First-principles data

cubic perovskite barium titanate; PBEsol0; calculated energy band gap: 3.77 eV [expt.: band gap = 3.41 eV (thermal gap from high-temperature equilibrium conductivity (above 600 C), conductivity minimum vs PO2)]